DFT results

Pb2CdS3(001) surface (No. 71), 12.1 Å film / HSE06 / ionization energy 4.9 eV
Co8In (I4/mmm), (001) surface, 5.3 Å film / HSE06 / calculated bandgap 0.0 eV
ZrS2Br2 (P-1), sheet, 1 layer / rev-vdW-DF2 / ionization energy 6.4 eV
AsOF (No. 9), Si atom occupying an As lattice site (SiAs), 1 in 12 / GGA-PBEsol / total spin magnetic moment of the cell 1 Bohr magnetons